Calculated properties

Task: estimate the r²SCAN+rVV10 result for WCl$_{5}$ on the bare MgO(100) surface (undissociated, 0.71 molecules/nm²) (remark: a bond of the surface opens).
Answer: shortest bond from adsorbate Cl to surface Mg 2.57 Å, shortest bond from adsorbate W to surface O 1.87 Å and largest change in W-Cl bond length on adsorption 0.157 Å